Relaxed structures from a DFT study of these cases:
- bulk polar (Pca21) ZrO2; stress-free
- bulk bcc Mo; stress-free
- a shorted capacitor of polar (Pca21) ZrO2 (001) between Mo(110) electrodes; 8 cation planes thick, bcc Mo strained to fit the film, abrupt single-domain model

They can include metastable forms, forms that only their symmetry keeps from distorting, and reference structures, such as a clean host or a free molecule. Many lattices were held, and may come from another functional. Learned potentials proposed many of the starting structures, and made any amorphous part.

A periodic stack of film and electrode (3 F, 55 Mo, 93 O and 48 Zr atoms), relaxed in r2SCAN+rVV10 with its third lattice vector free:
199
Lattice="5.2694 0 0 0 15.1772 0 -2.1681 1.7972 31.6976" pbc="T T T"
Zr 2.604 2.545 0.004
Zr 5.145 5.028 0.056
O 0.82 1.595 0.567
O 3.421 6.021 0.657
O 3.417 11.083 0.666
O 0.791 11.683 0.729
O 3.497 0.978 0.794
O 0.851 6.622 0.814
O 1.467 3.968 1.1
O 4.088 3.617 1.207
O 4.037 8.619 1.152
O 1.409 9.106 1.168
O 4.036 13.678 1.181
O 1.407 14.171 1.183
Zr 0.182 2.558 2.449
Zr 2.786 4.999 2.474
Zr 0.175 7.696 2.507
Zr 2.806 10.068 2.466
Zr 0.177 12.726 2.484
Zr 2.822 15.061 2.517
O 4.597 0.907 3.228
O 1.955 1.605 3.166
O 4.563 5.985 3.178
O 1.937 6.673 3.244
O 4.586 11.034 3.195
O 1.957 11.747 3.21
O 3.844 3.616 3.72
O 1.205 3.968 3.683
O 3.86 8.679 3.73
O 1.237 9.06 3.738
O 1.243 14.102 3.749
O 3.883 13.71 3.755
Zr 2.492 2.613 5.009
Zr -0.151 4.977 5.005
Zr 2.487 7.683 5.039
Zr -0.151 10.039 5.033
Zr 2.486 12.731 5.048
Zr -0.14 15.085 5.051
O 3.344 0.904 5.717
O 0.718 1.625 5.716
O 3.354 5.969 5.717
O 0.708 6.687 5.72
O 3.346 11.022 5.729
O 0.707 11.748 5.725
O 4.067 3.598 6.267
O 1.433 3.996 6.256
O 4.063 8.659 6.291
O 1.424 9.058 6.293
O 4.059 13.714 6.301
O 1.426 14.11 6.298
Zr 0.186 2.621 7.555
Zr 2.822 4.978 7.555
Zr 0.19 7.677 7.573
Zr 2.823 10.028 7.58
Zr 0.184 12.73 7.582
Zr 2.82 15.091 7.576
O 4.602 0.901 8.245
O 1.964 1.634 8.246
O 4.604 5.957 8.239
O 1.971 6.696 8.244
O 1.971 11.754 8.247
O 4.604 11.011 8.254
O 3.886 3.596 8.813
O 1.251 3.997 8.815
O 3.892 8.651 8.841
O 1.257 9.056 8.842
O 3.885 13.715 8.84
O 1.251 14.114 8.835
Zr 2.492 2.621 10.093
Zr -0.142 4.985 10.094
Zr 2.489 7.68 10.117
Zr -0.147 10.026 10.121
Zr 2.486 12.727 10.112
Zr -0.147 15.091 10.105
O 3.33 5.939 10.746
O 3.334 0.893 10.775
O 0.701 1.641 10.769
O 0.699 6.713 10.764
O 3.329 10.996 10.767
O 0.687 11.77 10.757
O 4.057 3.595 11.353
O 1.425 4 11.366
O 4.054 8.642 11.394
O 1.418 9.067 11.392
O 4.05 13.713 11.38
O 1.412 14.116 11.374
Zr 0.184 2.629 12.619
Zr 2.831 4.989 12.625
Zr 0.18 12.724 12.643
Zr 2.812 15.075 12.633
Zr 0.22 7.693 12.662
Zr 2.844 10.026 12.659
O -0.603 5.909 13.216
O 2.039 6.758 13.231
O -0.619 10.958 13.242
O 2.011 11.802 13.228
O -0.662 0.887 13.293
O 1.976 1.651 13.273
O 3.907 3.582 13.894
O 1.267 4.003 13.918
O 3.881 13.696 13.925
O 1.252 14.136 13.922
O 3.941 8.632 13.954
O 1.305 9.093 13.956
Zr 2.482 2.588 15.119
Zr -0.158 5.017 15.12
Zr 2.417 12.702 15.147
Zr -0.208 15.09 15.145
Zr 2.503 7.693 15.186
Zr -0.154 10.041 15.193
O 3.299 5.888 15.618
O 0.682 6.794 15.616
O 0.591 11.849 15.622
O 3.261 10.928 15.664
O 0.675 1.645 15.8
O 3.276 16.024 15.766
O 3.975 3.577 16.447
O 1.39 3.992 16.509
O 3.894 13.69 16.507
O 1.255 14.137 16.522
O 4.038 8.587 16.577
O 1.374 9.127 16.563
Zr 0.186 2.712 17.618
Zr 2.839 4.966 17.616
F -0.307 5.665 17.682
Zr 0.35 7.694 17.696
Zr 2.936 9.982 17.699
Zr 0.047 12.805 17.695
Zr 2.706 14.962 17.727
F 2.025 11.94 17.852
O 2.227 6.837 17.956
O -0.587 10.931 18.016
F 3.909 1.403 18.153
O 1.298 1.227 18.516
Mo 2.636 6.973 20.069
Mo 1.031 2.654 20.236
Mo 0.23 5.399 20.212
Mo -0.66 10.942 20.16
Mo 1.844 12.36 20.177
Mo -1.11 13.736 20.236
Mo 1.204 15.042 20.191
Mo 3.298 4.091 20.292
Mo -0.315 8.224 20.342
Mo 3.782 1.32 20.387
Mo 2.143 9.571 20.353
Mo 1.739 4.805 22.345
Mo 3.197 11.659 22.347
Mo 0.356 13.003 22.34
Mo 2.274 1.985 22.37
Mo -0.605 3.404 22.403
Mo -1.133 6.144 22.372
Mo 1.264 7.495 22.392
Mo 3.646 8.895 22.397
Mo 0.772 10.295 22.403
Mo 2.717 14.397 22.365
Mo -0.123 15.799 22.36
Mo 0.808 2.701 24.548
Mo 3.193 4.066 24.549
Mo 0.327 5.447 24.55
Mo -0.643 10.964 24.544
Mo 1.77 12.342 24.538
Mo -1.101 13.71 24.522
Mo 1.293 15.094 24.52
Mo -1.574 16.492 24.541
Mo 2.73 6.833 24.555
Mo -0.165 8.208 24.578
Mo 2.225 9.586 24.577
Mo 2.223 2.002 26.724
Mo -0.636 3.398 26.738
Mo -1.142 6.102 26.719
Mo 0.309 13.02 26.683
Mo 2.749 14.407 26.683
Mo -0.138 15.781 26.685
Mo 1.755 4.716 26.767
Mo 1.247 7.484 26.753
Mo -1.592 8.936 26.782
Mo 0.792 10.287 26.755
Mo 3.176 11.649 26.768
Mo 1.262 14.996 28.723
Mo -1.495 16.52 28.717
Mo 2.766 6.82 28.82
Mo -0.055 8.148 28.773
Mo 1.719 12.432 28.806
Mo 0.271 5.312 28.913
Mo -0.626 11.16 28.948
Mo -1.184 13.704 28.936
Mo 0.836 2.58 28.968
Mo 3.03 3.91 28.988
Mo 2.214 9.465 28.997
O -0.819 6.765 30.163
O 1.98 5.496 30.298
O 1.221 10.995 30.296
O -1.44 15.292 30.425
O -1.519 10.146 30.506
O 1.143 16.166 30.464
Zr 0.292 9.488 31.65
Zr 2.92 16.856 31.601
Zr 2.931 11.848 31.653
Zr 0.275 14.565 31.651

A periodic stack of film and electrode (3 F, 55 Mo, 93 O and 48 Zr atoms), relaxed in r2SCAN+rVV10 with its third lattice vector free:
199
Lattice="5.2694 0 0 0 15.1772 0 1.7203 7.1608 31.785" pbc="T T T"
Zr 2.466 2.543 0.054
Zr 5.141 15.112 0.093
O 3.451 11.097 0.566
O 3.491 6.029 0.654
O 0.869 6.6 0.671
O 0.823 11.681 0.703
O 3.439 0.968 0.933
O 0.83 1.544 0.906
O 4.106 3.599 1.025
O 4.101 8.655 0.97
O 1.471 9.071 1.047
O 1.485 3.981 1.21
O 4.081 13.684 1.201
O 1.438 14.119 1.217
Zr 2.836 5.041 2.431
Zr 0.179 7.694 2.381
Zr 2.802 10.078 2.37
Zr 0.154 2.636 2.525
Zr 0.182 12.741 2.501
Zr 2.799 15.105 2.57
O 4.579 11.037 3.132
O 4.602 6.025 3.17
O 1.943 6.695 3.155
O 1.966 11.73 3.189
O 4.56 0.962 3.326
O 1.905 1.604 3.317
O 3.848 8.689 3.614
O 1.218 9.058 3.641
O 3.841 3.653 3.682
O 1.219 4.008 3.743
O 3.877 13.725 3.769
O 1.22 14.094 3.773
Zr 2.49 2.646 5.037
Zr 5.128 5.018 5.006
Zr 2.493 7.704 4.958
Zr 5.125 10.049 4.958
Zr 2.487 12.739 5.039
Zr 5.13 15.118 5.073
O 3.344 6.002 5.688
O 0.727 6.711 5.689
O 3.36 11.036 5.692
O 0.703 11.749 5.7
O 0.742 1.629 5.805
O 3.363 16.126 5.793
O 4.071 8.676 6.214
O 1.434 9.075 6.22
O 4.078 3.636 6.262
O 1.433 4.019 6.287
O 4.061 13.736 6.306
O 1.436 14.114 6.304
Zr 2.821 5.013 7.546
Zr 5.454 7.703 7.523
Zr 2.816 10.048 7.524
Zr 5.45 2.652 7.575
Zr 5.449 12.746 7.565
Zr 2.809 15.118 7.584
O 4.608 5.986 8.215
O 1.962 6.722 8.218
O 4.589 11.037 8.229
O 1.969 11.765 8.228
O 4.577 16.128 8.31
O 1.937 16.806 8.33
O 3.873 3.632 8.818
O 1.246 4.018 8.828
O 3.878 8.676 8.784
O 1.242 9.081 8.786
O 3.875 13.746 8.84
O 1.237 14.121 8.835
Zr 2.501 2.655 10.115
Zr 5.121 5.012 10.092
Zr 2.478 7.708 10.076
Zr 5.114 10.054 10.076
Zr 2.484 12.748 10.097
Zr 5.136 15.119 10.103
O 3.319 5.972 10.727
O 0.69 6.742 10.733
O 0.683 11.792 10.744
O 3.331 11.033 10.751
O 3.391 16.14 10.87
O 0.745 16.8 10.874
O 4.043 8.678 11.34
O 1.409 9.096 11.339
O 4.073 3.627 11.369
O 1.43 4.022 11.361
O 4.072 13.759 11.376
O 1.438 14.135 11.378
Zr 2.825 5.037 12.623
Zr 5.458 7.722 12.62
Zr 2.82 10.049 12.623
Zr 5.455 12.748 12.63
Zr 2.824 15.109 12.638
Zr 5.478 17.837 12.652
O 4.652 5.946 13.199
O 1.997 6.783 13.214
O 4.614 11.018 13.238
O 1.992 11.822 13.228
O 1.975 16.818 13.376
O 4.534 16.195 13.554
O 3.933 3.64 13.907
O 1.297 4.018 13.886
O 3.892 8.663 13.894
O 1.256 9.121 13.895
O 3.893 13.756 13.917
O 1.26 14.16 13.934
Zr 5.117 5.057 15.123
Zr 2.43 7.758 15.168
Zr 5.069 10.064 15.167
Zr 2.442 12.692 15.156
Zr 5.126 15.047 15.204
Zr 2.603 17.823 15.158
O 3.264 5.962 15.616
O 5.904 6.799 15.636
O 3.233 10.952 15.679
O 5.881 11.83 15.712
O 1.052 16.629 15.901
O 1.42 3.941 16.336
O 3.944 13.755 16.432
O 3.799 16.376 16.387
O 4.05 3.73 16.52
O 3.947 8.648 16.477
O 1.26 9.158 16.482
O 1.375 14.06 16.558
Zr 5.492 17.735 17.468
Zr 2.742 5.137 17.599
Zr 5.399 7.723 17.68
Zr 2.79 9.905 17.748
Zr 5.351 12.792 17.734
Zr 2.783 15.034 17.727
O 2.053 7.012 17.949
O 4.643 5.882 18.034
O 4.141 11.279 18.152
O 1.488 11.421 18.518
O 1.776 16.636 18.501
O 1.192 19.207 18.784
Mo 4.786 5.878 20.121
Mo 2.079 7.364 20.076
Mo 6.005 15.459 20.118
Mo 1.473 10.016 20.234
Mo 4.061 11.411 20.25
Mo 1.351 12.79 20.217
Mo 3.731 14.126 20.227
Mo 3.08 16.93 20.227
Mo 4.396 8.652 20.266
Mo 5.349 18.265 20.38
Mo 2.496 19.676 20.385
Mo 3.506 6.584 22.346
Mo 5.933 7.936 22.335
Mo 2.118 14.863 22.349
Mo 6.377 5.228 22.364
Mo 3.03 9.333 22.363
Mo 5.458 10.724 22.368
Mo 2.587 12.084 22.361
Mo 5.017 13.464 22.378
Mo 4.531 16.185 22.359
Mo 1.632 17.558 22.374
Mo 4.008 18.974 22.394
Mo 4.978 5.879 24.515
Mo 2.1 7.268 24.525
Mo 4.48 8.642 24.52
Mo 1.601 10.024 24.534
Mo 6.399 12.798 24.533
Mo 3.516 14.15 24.544
Mo 5.931 15.527 24.539
Mo 5.471 18.262 24.534
Mo 2.582 19.649 24.542
Mo 3.999 11.41 24.567
Mo 3.073 16.888 24.558
Mo 3.556 6.52 26.7
Mo 5.969 7.963 26.714
Mo 5.407 10.737 26.707
Mo 2.533 12.102 26.741
Mo 4.934 13.498 26.722
Mo 2.058 14.846 26.75
Mo 4.471 16.196 26.747
Mo 4.035 18.943 26.69
Mo 6.443 20.308 26.681
Mo 3.034 9.367 26.758
Mo 1.619 17.56 26.763
Mo 4.573 8.655 28.638
Mo 2.275 7.086 28.748
Mo 5.057 20.939 28.66
Mo 6.742 10.133 28.893
Mo 3.81 11.595 28.946
Mo 6.113 12.774 28.852
Mo 3.361 14.167 28.913
Mo 3.148 16.992 28.875
Mo 5.453 18.25 28.854
Mo 2.566 19.586 28.908
Mo 5.968 15.449 29.008
O 2.468 15.63 30.329
F 3.368 8.155 30.456
O 2.776 10.667 30.541
O 2.443 20.929 30.531
F 5.966 8.921 30.598
F 5.107 21.562 30.735
Zr 4.238 14.773 31.633
Zr 6.889 17.243 31.631
Zr 6.953 12.17 31.659
Zr 4.124 19.874 31.676
